{"compound": "+1.5%-strained Rh/Ru(0001) surface at 10000 Pa and 290 °C", "method": "RPBE", "remark": "counted from water less hydrogen", "energy of O(ads) [eV]": 0.75}
{"compound": "Pt/Ru(0001) at −2% strain, 300 °C, 3000 Pa", "method": "Our DFT code (PBE)", "remark": "counted from water less hydrogen", "energy of O(ads) [eV]": 1.96}
{"compound": "(111) surface of iridium strained by +2% and held at 300 °C under a pressure of 100 Pa", "method": "RPBE", "remark": "counted from water less hydrogen", "energy of O(ads) [eV]": 0.80}
{"compound": "(0001) surface of osmium strained by +0.5% and held at 25 °C under a pressure of 100 Pa", "method": "VASP (RPBE)", "remark": "counted from water less hydrogen", "energy of O(ads) [eV]": 0.04}
{"compound": "Rh/Ir(111) at −0.3% strain, 110 °C, 100 Pa", "method": "Our DFT code (PBE)", "remark": "counted from water less hydrogen", "energy of O(ads) [eV]": 0.70}
{"compound": "(111) surface of rhodium strained by −2% and held at 230 °C under a pressure of 10000 Pa", "method": "RPBE", "remark": "counted from water less hydrogen", "energy of O(ads) [eV]": 0.71}
{"compound": "Cu(111), 400 °C, 100 Pa", "method": "Our DFT code (PBE)", "remark": "counted from water less hydrogen", "energy of O(ads) [eV]": 0.96}
{"compound": "Os/Ru(0001), 200 °C, 100 Pa", "method": "Our DFT code (PBE)", "remark": "counted from water less hydrogen", "energy of O(ads) [eV]": -0.12}
{"compound": "Pt/Ir(111) surface (T = 170 °C, p = 10000 Pa)", "method": "VASP (RPBE)", "remark": "counted from water less hydrogen", "energy of O(ads) [eV]": 1.87}
{"compound": "Os3Pd/Os(0001) at 350 °C and 100 Pa", "method": "Our DFT code (PBE)", "remark": "counted from water less hydrogen", "energy of O(ads) [eV]": -0.43}
{"compound": "Cu/Ni(111) at +1.5% strain, 160 °C, 100 Pa", "method": "VASP (RPBE)", "remark": "counted from water less hydrogen", "energy of O(ads) [eV]": 1.04}
{"compound": "+1%-strained Pt/Rh(111) surface at 100 Pa and 350 °C", "method": "RPBE", "remark": "counted from water less hydrogen", "energy of O(ads) [eV]": 1.95}
{"compound": "Cu3Zn/Cu(111) at 100 °C and 10000 Pa", "method": "Our DFT code (PBE)", "remark": "counted from water less hydrogen", "energy of O(ads) [eV]": 1.06}
{"compound": "−2% strained Rh3Pt/Ru(0001) surface at 1000 Pa and 250 °C", "method": "VASP (RPBE)", "remark": "counted from water less hydrogen", "energy of O(ads) [eV]": 0.97}
{"compound": "Pt/Ag(111) surface (T = 100 °C, p = 100 Pa)", "method": "Our DFT code (PBE)", "remark": "counted from water less hydrogen", "energy of O(ads) [eV]": 0.88}
{"compound": "−1% strained Ir3Au/Ru(0001) surface at 10000 Pa and 130 °C", "method": "RPBE", "remark": "counted from water less hydrogen", "energy of O(ads) [eV]": 0.81}